Calculated properties

an isolated neutral Re–Tl atom pair (lowest-energy spin-unrestricted solution found) was studied in scalar-relativistic MP2 (remark: unlike r2SCAN's), where its N↑ − N↓ at 1.4 Å separation equals 0.00.